Computed values

r²SCAN+U, with faces that a learned potential relaxed and DFT didn't run on Ho₂NiMnO₆ double perovskite finished: formation energy of a 5 nm particle, from slabs that a learned potential relaxed and DFT didn't = -2.762 eV per atom
r2SCAN meta-GGA run on RuIr₃ intermetallic (#139) finished: magnetic moment = 0.00 μB/atom
r2SCAN meta-GGA run on titanium tantalum carbide TiTa₃C₄ (#221) finished: bulk modulus = 323 GPa
r2SCAN meta-GGA run on Li₂CaAu₃ intermetallic (#194), (213̄0) facet finished: surface energy = 0.79 J/m2
a calculation of effective masses (r²SCAN on HSE06's structure, without spin-orbit coupling) run on mercury cadmium sulfide HgCd₂S₃ (#9) finished: density-of-states mass of the electrons = 0.11 mₑ, density-of-states mass of the holes = 1.95 mₑ, mean hole mass = 0.85 mₑ, electrons' least distance to the next band, among the states near their edge = 1.73 eV, electron mass in the lightest direction = 0.12 mₑ, electron mass in the heaviest direction = 0.12 mₑ
an optimally tuned hybrid (PBE-based) run on magnesium mercury cadmium sulfide MgHg₂CdS₄ (#121) finished: tuned share of exact exchange at short range = 29.0 %, spread of the Wannier function that it's tuned on = 2.49 Å²
r2SCAN meta-GGA run on SrAuSn₃ intermetallic (#107), (213) facet finished: surface energy = 0.48 J/m2
r2SCAN meta-GGA run on R-diniobium pentoxide(100) surface finished: surface energy = 0.82 J/m2
r2SCAN meta-GGA run on sarcopside iron(II) orthophosphate(100) surface (#14) finished: ionization potential = 5.16 eV
r²SCAN+rVV10 run on scheelite-type calcium molybdenum oxide finished: shear modulus = 43 GPa, Young's modulus = 110 GPa [lab value: shear modulus = 39.9 GPa (powellite, single crystal, 298 K, isotropic average), Young's modulus = 103 GPa]
r2SCAN meta-GGA run on pyrochlore Nd₂Tc₂O₇ finished: density = 6.94 g/cm³, energy above competing phases = -55 meV/atom
r2SCAN meta-GGA run on Y9In3O2 (P-3m1) finished: elongation of the equilibrium shape = 1, flatness of the equilibrium shape = 1.04, share of the equilibrium shape on its main form of face = 38 %, mean surface energy of the equilibrium shape = 0.999 J/m², formation energy of a 5 nm particle = -1.013 eV per atom, sphericity of the equilibrium shape = 0.94
RPBE run on ErAu2 (I4/mmm), (110) surface finished: adsorption energy of O by RPBE = 0.51 eV, adsorption energy of CO by RPBE = -0.47 eV, adsorption energy of O less that of CO by RPBE = 0.98 eV
r2SCAN meta-GGA run on ScAlCO(011̄2) surface (#166) finished: surface energy = 1.60 J/m2
r²SCAN+rVV10 run on Sc₃SiS₂ (#71) finished: bulk modulus = 96 GPa
HSE06 hybrid DFT run on Pr₂H₄Te (#166) (remark: 4f levels left out) finished: calculated least direct gap = 2.25 eV, calculated band gap with spin-orbit coupling = 1.96 eV
DFT (PBEsol) run on In₃Te₂Se₂ (#166) finished: shear modulus = 16 GPa, Young's modulus = 42 GPa
r²SCAN+rVV10 run on CsI (Fm-3m) finished: bulk modulus = 11 GPa [lab value: CsI (Pm-3m): bulk modulus = 12.4 GPa (single crystal, 295 K, from single-crystal elastic constants)]
band alignment (HSE06, as a correction to r²SCAN) run on Hf₃SiO₈(001) surface (#121) (remark: about 0.4 eV less on a face of like energy) finished: barrier for holes from GaAs by HSE06 = 3.52 eV
r²SCAN+rVV10 run on Ba6Zn2O (P21/c) finished: formation energy = -0.68 eV/atom
r2SCAN meta-GGA run on Zr₅O₂N₅ (#12), He at an interstitial site (Heᵢ) finished: binding energy of one added He atom = -2.18 eV, volume that one added He atom takes up = 3.4 Å³, change of the cell's net moment with one He atom added = 0.00 μB
r2SCAN meta-GGA run on zirconium iron silicide ZrFe₅Si₃ (#123) finished: volume = 13.0 Å³/atom
PET-MAD, on structures that it relaxed and DFT didn't run on thulium molybdenum carbide Tm₂Mo₂C₃ (#12), (311̄) facet (remark: on (31−1), C next to C, Mo and Tm, O to Mo and Tm) finished: barrier to splitting adsorbed CO by a learned potential, which relaxed the structures = 0.89 eV, transition-state energy for splitting CO by a learned potential, which relaxed the structures = -1.69 eV, energy of CO's fragments side by side by a learned potential, which relaxed the structures = -2.83 eV
r2SCAN meta-GGA run on Cu3PdO6 (P2/m) finished: density = 6.48 g/cm³, energy above competing phases = 53 meV/atom, cohesive energy = 3.84 eV/atom, states at Fermi level = 0.24 per eV per atom
band alignment (HSE06, as a correction to r²SCAN+rVV10) run on zinc tantalum nitride Zn₂TaN₃ (#36), (100) facet finished: limiting barrier from GaAs by HSE06 = 0.99 eV, barrier for holes from GaAs by HSE06 at the most stable face = 1.05 eV, barrier for electrons from GaAs by HSE06 at the most stable face = 0.99 eV
r²SCAN+rVV10 run on CuGeAsTe (#160), Cu self-interstitial (Cuᵢ) (remark: with one Ge atom pushed out of its site) finished: volume that one added Cu atom takes up = 6.0 Å³
HSE06 hybrid DFT run on lanthanum aluminum vanadium oxide La₂₄Al₇VO₄₈ (#8) finished: volume = 15.5 Å³/atom
HSE06 hybrid DFT run on Kurrol's salt (sodium metaphosphate) (#14) finished: calculated band gap = 7.15 eV
r2SCAN meta-GGA run on LaPd2P2 (I4/mmm) finished: density = 7.79 g/cm³, energy above competing phases = 17 meV/atom, cohesive energy = 4.87 eV/atom, states at Fermi level = 0.29 per eV per atom
r²SCAN+rVV10 run on PtTe (P42/m), (101) surface finished: surface energy = 0.96 J/m2
HSE06 hybrid DFT run on dinitrogen tetraoxide (N₂O₄) (#204) finished: calculated least direct gap = 4.60 eV
r²SCAN+rVV10 run on AISe (AgInSe₂) (#166) finished: shear modulus = 21 GPa, Young's modulus = 58 GPa